formula  space group  case  method  electronic density of states near the Fermi level (within about 0.2 eV) [states/eV per atom]  strain energy Es [meV per atom]  average of the two in-plane principal stresses (tension taken as positive) [GPa]
LaAuGa₆  P4/mmm  -1% (100) biaxial strain  hybrid DFT (HSE06)  0.189  1.533  -1.430